Computed values

KLiSc2Se4 in R-3m, No. 166
functional: mBJ
calculated TB-mBJ direct–fundamental bandgap difference ΔE_g: 0.59 eV

InNaSn2 in P2_12_12_1, No. 19
functional: mBJ
calculated TB-mBJ direct–fundamental bandgap difference ΔE_g: 0.22 eV

LiCaBi in P4/nmm
functional: mBJ
calculated TB-mBJ direct–fundamental bandgap difference ΔE_g: 0.02 eV

BaS3Ti in Cmc2_1, No. 36
functional: mBJ
calculated TB-mBJ direct–fundamental bandgap difference ΔE_g: 0.00 eV

KRbS in P-43m, No. 215
functional: mBJ
calculated TB-mBJ direct–fundamental bandgap difference ΔE_g: 0.00 eV

NiHfS2 in Pnma
functional: mBJ
calculated TB-mBJ direct–fundamental bandgap difference ΔE_g: 0.05 eV

BeNa2O2 in Ibam, No. 72
functional: mBJ
calculated TB-mBJ direct–fundamental bandgap difference ΔE_g: 0.16 eV

PtSnTh in F-43m, No. 216
functional: mBJ
calculated TB-mBJ direct–fundamental bandgap difference ΔE_g: 0.00 eV